Calculated properties

Within r²SCAN, a threefold-coordinated C atom (Si_3≡C•) near the interface of SiO$_2$ on polar 4H-SiC faces (0.8 Å into the 4H-SiC from interface 2, the C face, (000-1), of 4H-SiC against SiO2, total charge -1, reaction: C-H + H in a bond of the channel → bare C + H2) (remark: one path at one site in one model; the bonds that change differ from those named; more than one step, with one saddle converged; only one step of a longer route, starting from an intermediate; the bond breaks after this top; only H's modes are counted, with one too many at the saddle; the same calculation in HSE06 missed its lab check) is found to have a ZPE correction to the forward barrier (H) of -0.146 eV, a zero-point energy contribution to the forward reaction barrier for deuterium of -0.103 eV, a change in reverse barrier height due to zero-point energy, H case of 0.121 eV and a ZPE correction to the reverse activation energy (D) of 0.085 eV.
a Si dangling bond (backed by three O) near the interface of SiO2 on Si0.75Ge0.25(001) strained to Si (3.6 Å into the amorphous SiO2 from interface 2, total charge 0, reaction: Si• + H2O → Si-OH + H) was studied in r²SCAN (remark: one path at one site in one model; the bonds that change differ from those named; the released atom ends up bonded, not free; more than one step, with one saddle converged; only H's modes are counted; not checked against measurements), where its ZPE correction to the forward barrier (H) equals -0.260 eV, its zero-point energy contribution to the forward reaction barrier for deuterium equals -0.184 eV, its change in reverse barrier height due to zero-point energy, H case equals -0.183 eV, its ZPE correction to the reverse activation energy (D) equals -0.129 eV, its zero-point energy correction to the reaction energy, with hydrogen equals -0.077 eV and its ΔZPE of reaction for D equals -0.055 eV.
Within rev-vdW-DF2, the reaction Rh(acac)3* → Rh(acac)2* + acac* on Al/Rh-terminated RhAl(110) (acac: acetylacetonate) (remark: the barrier may be far too high, as the path may not begin at the reactant's lowest pose; DFT didn't follow the whole path) is found to have a zero-point energy contribution to the forward activation barrier of -0.05 eV.